Calculated properties

With rev-vdW-DF2, we obtain for dissociation of adsorbed N₂ into 2 adsorbed N atoms on Ru(0001) a N-N distance in the transition state (breaking bond) of 1.67 Å, a magnitude of the transition state's imaginary frequency (rigid slab) of 637 cm-1, a net Bader charge on the adsorbate in the transition state of -1.26 e and a zero-point correction to the forward barrier of -0.10 eV.